## ScInAlN3 [#156]
PET-OMAD-S (machine-learned potential) results
shear modulus (Hill average): 119.5 GPa
Young's modulus (Hill average): 301.3 GPa
elastic constant C11: 388.1 GPa
elastic constant C12: 135.9 GPa
elastic constant C13: 101.8 GPa
elastic constant C33: 429.8 GPa

## CaCd2As2 [#164]
PBE results
calculated band gap: 0.36 eV